Simulation summary

crystal  space group  system  method  remark  result
Ba3Sb2O8  R-3m  (0001) in-plane biaxial strain of +2.4%, no out-of-plane cell relaxation  r²SCAN+rVV10  -  energy relative to the unstrained structure 8.722 meV per atom; average in-plane stress (σxx + σyy)/2 (tensile > 0) 3.189 GPa
HfZrTiS6  Cm  uniaxial strain ε = +1.2% along [010]  rVV10  -  energy relative to the unstrained structure 1.227 meV per atom; uniaxial stress (+ tensile, − compressive) 1.486 GPa
Zn8AgAu  P2/m  -  r²SCAN  -  mass density 9.143 g/cc; average nearest-neighbor distance 2.645 Å; a 4.798 Å; b 2.880 Å; unit cell dimension c 11.03 Å; β angle of the conventional unit cell 99.52 degrees
Cs2PbBr4  C2/m  (010) in-plane biaxial strain of +2%, no out-of-plane cell relaxation  PBEsol  without LO-TO splitting  highest phonon wavenumber at q = 0 (without LO–TO splitting) 119 cm-1
Ni2AuSn2  P3m1  -  MACE-MPA-0 (machine-learned potential)  -  bulk modulus K 116 GPa
1T-niobium ditelluride  P-3m1  -  LDA (VWN)  -  average DOS within approximately ±0.2 eV of the Fermi level 0.731 states/eV per atom; ⟨vF⟩ 4.044 10⁵ m/s
Cs3RbLi2P2  Pm  uniaxial strain ε = +3% along [100]  TASK  -  calculated electronic band gap 2.71 eV
C4F12P2  P-1  -  PBEsol+D3(BJ)  doubtful  hole effective mass (harmonic mean over directions) 3.117 m_e
SrCu4Ag  F-43m  -  revTPSS  -  cell volume per atom 15.5 A^3/atom
Lu3Cu2AgO6  C2/m  -  PBEsol  -  G_VRH 36.30 GPa; Hill Young's modulus EH 99.63 GPa; max. Γ phonon freq. (computed cell) 660.2 cm-1; enthalpy of mixing ΔH_mix from the R-3m end members LuCuO2 and LuAgO2 13.28 meV per atom; Poisson's ratio (Hill) 0.372; longitudinal wave velocity of the polycrystalline aggregate 4.702 km/s
W3Ir5  Amm2  -  HSE06  -  cell volume per atom 14.5 A^3/atom
LaLuCu2O2Se2  P4mm  -2% biaxial strain in the (100) plane  HSE06  -  calculated Eg (direct) 2.099 eV
PbCd5Te2S4  P1  -  PBE0  -  calculated electronic band gap 2.72 eV
FeNi3Al4  P4/mmm  -  SCAN  -  average DOS within approximately ±0.2 eV of the Fermi level 0.548 states/eV per atom
TaAu5  P-62m  -  r²SCAN+SOC  -  ΔEf -0.05 eV per atom
In2GaF5  I4mm  uniaxial strain ε = +2% along [110]  r²SCAN+rVV10  -  a 5.882 Å; mass density 4.309 g/cc; average nearest-neighbor distance 2.016 Å; distance from Ga to its farthest first-shell neighbor 1.874 Å; strain averaged over the two transverse directions -0.761 %